Computed values

crystal & system & method & remark & initial-state O 1s core-level binding energy shift relative to the O average in the defect-free film [eV] & initial-state oxygen 1s core-electron binding energy minus that of the same atom without the defect [eV] \\
\hline
underdense amorphous InGaZnO4 of density 4.75 g/cm³ & O atom (bonded to 2 Ga and 1 Zn; 3.45 Å from the defect) at interstitial H (charge -1; as H on metal; nearest metals In at 1.7 Å, Ga at 2.8 Å, Ga at 3.5 Å and Zn at 3.7 Å) & r2SCAN & not checked against measurements; a learned potential made the glass; usually not the lowest form at this charge; without the cell's charged background, about 0.2 eV higher per unit of positive charge; with the core hole its sign may differ & 0.04 & -0.20 \\